Pd11SiIn4 in Cm, two dopants in close proximity by r2SCAN (remark: doubtful: the reference from which the result counts may be unsound) → pair interaction energy E_int (negative values indicate attraction) -0.859 eV
In2Al9GeAs2Sb10 in P3m1, intermediate defect pair by r2SCAN+D3(BJ) (remark: doubtful: the cell, or its vacuum, may be too small for this result) → pair interaction energy E_int (negative values indicate attraction) 0.017 eV
Fe11Ni2Co2Pt in Pmmm, far pair by PBEsol (remark: doubtful: the reference from which the result counts may be unsound) → pair interaction energy E_int (negative values indicate attraction) 0.040 eV
Ti7WSn2C4P2 in Cm, close pair by PET-OMAD-S (machine-learned potential) → pair interaction energy E_int (negative values indicate attraction) -0.092 eV
In12Ga3Si2N13 in P1, two dopants in close proximity by r2SCAN+D4 → pair interaction energy E_int (negative values indicate attraction) -2.942 eV
Be8PO7 in Cm, close pair by TPSS (remark: doubtful: it includes the strain energy of another functional's geometry) → pair interaction energy E_int (negative values indicate attraction) -4.428 eV
Cu5SbAs2Se8 in P1, close pair by optPBE-vdW (remark: doubtful: it includes the strain energy of another functional's geometry) → pair interaction energy E_int (negative values indicate attraction) -0.612 eV
Al4GaB7P12 in P3m1, intermediate defect pair by PET-MAD-S 1.6 (machine-learned potential) → pair interaction energy E_int (negative values indicate attraction) -0.548 eV
ReGe5N6O3 in P1, far configuration by PBE0 (remark: doubtful: it includes the strain energy of another functional's geometry) → pair interaction energy E_int (negative values indicate attraction) -0.068 eV
Ge6Si9Sb in C2/m, far configuration by TM (remark: doubtful: it includes the strain energy of another functional's geometry) → pair interaction energy E_int (negative values indicate attraction) 0.083 eV
PdPt9Al6 in Cm, two dopants in close proximity by HSE06 (remark: doubtful: it includes the strain energy of another functional's geometry) → pair interaction energy E_int (negative values indicate attraction) 0.005 eV
AuSi7C8 in Cm, far configuration by N12 → pair interaction energy E_int (negative values indicate attraction) -2.119 eV